Q: What does RPBE give for Ti substituting for Al at the coincidence interface of RuAl(110) with Si-terminated 3C-SiC(111) (one solute atom per 1.64 nm², matched at 13:20 surface cells, rotated by 16.1°, SiC strained by 0.8% and -1.3%) (remark: not checked against measurements; an idealized interface, with no sites tried inside the SiC)?
A: The solute binding energy at the most stable site relative to a substitutional site in bulk RuAl, negative if bound is -0.06 eV.